Computed values

formula, system, theory, remark, result
hydroxylated m-HfO2(001) at a bridging OH coverage of 7.6 nm⁻², "B atom (bonded to 3 F, and to O of the surface) of intact adsorbed BF3, coverage 0.95 per nm²", HSE06 ΔSCF on r2SCAN+rVV10 geometries, not checked against measurements, core-level B 1s binding-energy shift (relative to B bonded to 3 F in gaseous BF3) -3.66 eV
insertion channel of the gas-phase SiHCl + TiI4 reaction leading to Ti(SiHClI)I3, -, collision theory for hard spheres 5 Å across, "not checked against measurements; no saddle was found, and the real rate may be far lower; one step's saddle wasn't found in DFT; may be far slower at low pressure; a second search found a slower path, over a saddle", "log10 of an upper bound on the rate constant in cm³ molecule⁻¹ s⁻¹ (100 °C, high-pressure limit) -9.5; log10 of an upper bound on the rate constant in cm³ molecule⁻¹ s⁻¹ (200 °C, high-pressure limit) -9.5; log10 of an upper bound on the rate constant in cm³ molecule⁻¹ s⁻¹ (300 °C, high-pressure limit) -9.4; log10 of an upper bound on the rate constant in cm³ molecule⁻¹ s⁻¹ (400 °C, high-pressure limit) -9.4"